Calculations on the gas-phase ligand exchange Co(EtCp)2 + AlH3 → CoH(EtCp) + AlH2(EtCp) with ωB97M-V//ωB97X-D3(BJ) yield a Eckart tunneling factor at the highest transition state (100 °C, quartet path) of 1, a Eckart tunneling factor at the highest transition state (200 °C, quartet path) of 1, a Eckart tunneling factor at the highest transition state (300 °C, quartet path) of 1 and a Eckart tunneling factor at the highest transition state (400 °C, quartet path) of 1.
With PBEsol on r²SCAN geometries, we obtain for the Ir_Ti defect in titanium aluminum carbide Ti₂AlC in P6₃/mmc (remark: not checked against measurements) a solution energy (against bulk Ir and bulk Ti) of 1.11 eV.
With HSE, we obtain for the Ba_Zr defect in m-ZrO₂ (with the pure elements as reservoirs) (remark: a hybrid suits this metal reservoir poorly; not checked against measurements) a formation energy with Fermi level at valence band top (charge +2) of 6.75 eV.
Calculations on an isolated Si adatom on Rh(110) with GGA-PBEsol yield a distance to the nearest Rh atom (at the easiest hop's saddle) of 2.23 Å, a height above the clean surface's outermost atom (at the easiest hop's saddle) of 0.88 Å, a Bader charge (at the easiest hop's saddle) of 0.93 e and a magnitude of its Hirshfeld spin moment (at the easiest hop's saddle) of 0.00 μB.